Q: What does DFT (PBE) give for B11 TiCu (+1.6% [100] uniaxial strain)?
A: The density of states within about 0.2 eV of the Fermi level is 0.626 states/eV per atom, the mean Fermi velocity is 3.731 10⁵ m/s, the energy relative to the unstrained cell is 0.989 meV/atom and the uniaxial stress, positive in tension is 1.654 GPa.